Simulation summary

Crystal, Space group, Case, Method, Remark, Result
amorphous SiO2 with a surface OH concentration of 4.1 × 10¹⁴ cm⁻², -, "etch step (*O)2SiF2 + HF(g) + NH3(g) → (*O)SiF3 + *OH + NH3(g) (HF breaking the Si-O back bond, with NH3 as the proton's relay; once the site has reacted with 1 HF), one Si at the site coordinated before the step to F at 1.57 and 1.57 Å and O at 1.61 and 1.61 Å, 1.45 nm² simulation cell", ωB97M-V//r2SCAN+rVV10, "not checked against measurements; a better way to the gas may need less; one patch of a glass that a learned potential made; one site of one small amorphous model; the surface is metastable, as it has a lower form", desorption energy of the product molecule 0.68 eV
magnesia, -, "copper at the magnesium position, charge +1, spin 1, about Oh symmetry, nucleus: O with 1 Cu at 2.03 Å and 5 Mg at 2.11 to 2.21 Å, 2.03 Å from the atom with the most spin, mean of 6 alike", HSE06, -, isotropic hyperfine interaction with the oxygen-17 nucleus -21.2 MHz; A_dip(¹⁷O) (A∥ = A_iso + 2A_dip) -13.6 MHz; ¹⁷O quadrupolar coupling constant C_Q -4.38 MHz; quadrupolar asymmetry parameter η_Q 0.00; spin density integrated over the atom's Voronoi cell 0.151 electrons; site-projected net spin of s character (PAW sphere) 0.006 electrons
amorphous In-Ga-O with In:Ga = 1:2, -, "O atom (bonded to 2 In and 1 Ga; 3.77 Å from the defect) at interstitial H (charge +1; as a hydroxyl; nearest metals Ga at 2.4 Å, Ga at 2.5 Å, In at 2.5 Å, Ga at 2.6 Å and In at 2.8 Å)", HSE06 on r2SCAN geometries, such values missed their lab check; a learned potential made the glass, ¹⁷O quadrupole coupling C_Q (eQV_zz/h) 4.37 MHz
"HfO2 (amorphous, 6.7 surface OH per nm²)", -, "C atom (in a molecule with no bond to the surface; bonded to 2 H and 2 C; one of 2 alike) of intact adsorbed Ru(EtCp)2, surface coverage 0.84 nm⁻²", r2SCAN on r2SCAN+rVV10 geometries, "one small patch, and a learned potential made the glass", "ground-state Bader charge of C 0.08 e; q_Bader(C) with the core hole (hole charge included) -1.07 e; ΔN_Bader of the adsorbate (core-hole state minus ground state, overestimates charge transfer) 0.06"
alpha-Al2O3, R-3c, "interstitial Co, charge 0, spin 1/2, about C1 symmetry, nucleus: O with 4 Al at 1.89 to 2.00 Å, 2.37 Å from the atom with the most spin", PBEsol on HSE06 geometries, this charge is never the stable one, isotropic hyperfine interaction with the oxygen-17 nucleus -27.1 MHz; A_dip(¹⁷O) (A∥ = A_iso + 2A_dip) -4.61 MHz; ¹⁷O quadrupolar coupling constant C_Q 1.43 MHz; spin density integrated over the atom's Voronoi cell 0.028 electrons
wurtzite GaN, P63mc, "B on Ga's site next to a vacancy of Ga, charge 0, C1 symmetry, local vibrational mode: the 4th highest of 6, in a phonon gap", r²SCAN, "its lab check passed, but had no case like this; the ground state's spin is unsure", ¹¹B→¹⁰B isotope shift of the harmonic frequency for the defect's B atom 4.5 1/cm
4H-carborundum, -, "gadolinium at the carbon position, polytype 4H, site C(k), defect charge +2, unpaired electrons: 1, Gd off-site after relaxation, defect density 1e20 cm^-3, scattering by free carriers excluded", PBEsol (partly with r2SCAN force constants) + T-matrix and Boltzmann transport, "the same calculation in r2SCAN missed its lab check on dopants that give free carriers; the defect's scattering is probably a little low; leaves out scattering by the defect's spin or reorientation; may not be converged in the phonon mesh; from a small supercell, whose images affect the defect strongly; rough, as its distortion may be an artifact of one k-point", in-plane (⊥ c) lattice thermal conductivity at 300 K 78.0 W/(m K); phonon thermal conductivity parallel to the c-axis at T = 300 K 74.8 W/(m K)
monoclinic ZrO2, P21/c, "Hf migration by the interstitial mechanism, path: the lowest for long-range travel along one line, charge +2", r²SCAN, a rival form or path lies close; it may have changed its form; not checked against measurements, "E_m(ΔV/V_0 = -1.5%, hydrostatic strain) 2.597 eV; migration energy at -1% strain under uniaxial stress along [100] 2.434 eV"
AlH(CH3)2 adsorbed on Al-terminated θ-CuAl2(001) precovered with 2.2 Me-amd per nm², -, "1.83 nm² cell, Me-amd: N,N'-dimethylacetamidinate", RPBE//rev-vdW-DF2, the same calculation in rev-vdW-DF2 missed its lab check on clean surfaces; the layer has a lower arrangement that the search missed; the clean surface's cell may differ in width, adsorption energy penalty vs. the clean surface (positive = weaker binding) 0.16 eV
glassy TiSi2O6, -, "one HCl molecule, at rest in the lowest-energy site of one cell, centered 2.75 Å from the nearest atom of the pristine glass, shortest contact H–O 1.65 Å", r2SCAN+rVV10, "a learned potential made the glass; bonds of the glass change; for the intact gas, which may also react with the glass", net AIM charge on the molecule -0.01 e; molecular bond length 1.330 Å; max. atomic displ. (host atoms) 0.65 Å; glass-network distortion energy ΔE_dist 0.28 eV
elementary step cyclo[CCH2CH2CHCHCH2CH2CH]* → cyclo[CCCH2CH2CHCHCH2CH2]* + H* on the Ir(100) surface, -, -, r2SCAN+rVV10//rev-vdW-DF2, the same calculation in rev-vdW-DF2 missed its lab check, activation energy (E_a) relative to the adsorbed reactant state 0.08 eV
tetragonal ordered In0.5Al0.5P, P-4m2, "silicon at the aluminum position, μ_i = μ_i(pure element) for every species", HSE06, not checked against measurements, defect formation energy at mid-gap 1.40 eV; lowest-formation-energy charge state at midgap 1 e; ΔE_f(q = +1) with the Fermi energy at the VBM 0.27 eV